Calculated properties

tetragonal NiPdIn4 (space group P4/mmm, no. 123) by PET-OMat-S (machine-learned potential) → bulk modulus K 73 GPa
trigonal Ga2AlAsN2 (space group P3m1, no. 156) by PBEsol → bulk modulus K 116 GPa
zinc-blende cadmium telluride by PBEsol → bulk modulus K 42 GPa; vs lab value: bulk modulus 42.4 GPa (zincblende)
elpasolite Cs2NaLuBr6 by PBEsol → bulk modulus K 18 GPa